First-principles data

VAlO3 in P63/mmc
functional: PBEsol
magnetic moment: 0.4 μB/atom

MnNi5Cu2 in I4/mmm, no. 139
functional: r²SCAN
magnetic moment: 0.8 μB/atom

H4CrO2I2 in Pmna, no. 53, at 2.5 GPa
functional: r²SCAN+rVV10
magnetic moment: 0.4 μB/atom

UIr2Ge2 in I4/mmm, +2% biaxial strain in the (001) plane
functional: PBEsol+SOC
remark: not the ground state; doubtful
magnetic moment: 0.3 μB/atom

Cs3TiF6 in I4/mmm, no. 139
functional: HSE06
magnetic moment: 0.1 μB/atom

HfZr2VS8 in C222, no. 21
functional: WC
magnetic moment: 0.1 μB/atom

PuIn3 in P4/mmm, +0.8% biaxial strain in the (001) plane
functional: HSE06
remark: not the ground state
magnetic moment: 0.0 μB/atom

Pu2O2S (plutonium(III) oxysulfide) in P-3m1, no. 164, +2.4% uniaxial strain along [0001]
functional: HSE06
magnetic moment: 2.0 μB/atom